Within DFT (r2SCAN), the (2 0 1) face of InNi2La2 in P4/mbm, #127 (no spin) is found to have a surface energy of 0.89 J/m^2. Within r2SCAN+rVV10, the (011) surface of Sc5Ga3 in Pbam is found to have a surface energy of 1.70 J/m^2.